With DFT (r2SCAN), we obtain for the Li–vacancy pair moving on the Zn sublattice in B4 ZnO (path: the lowest for long-range travel within one plane, charge -3) (remark: the pair may not be bound; a rival form or path lies close; a loosely converged saddle; it may have changed its form; not checked against measurements) an activation energy for migration in the most favorable orientation, uniaxially stressed along [100] to +1% strain of 1.043 eV.